We ran HSE06 on a nearest-neighbor W_{Hf}–Y_{Hf} pair in ordered Hf₀.₅Zr₀.₅O₂ [Pc] (polar orthorhombic phase, Hf and Zr in alternate (001) planes, charge 0, spin 1/2, about C1 symmetry, nucleus: Zr with 7 O at 2.02 to 2.27 Å, 3.41 Å from the atom with the most spin) (remark: hardly checked against measurements for such a metal; the isotropic part lacks core polarization) and found that its axial hyperfine parameter b of ⁹¹Zr (defined by A∥ = a + 2b) is -0.75 MHz.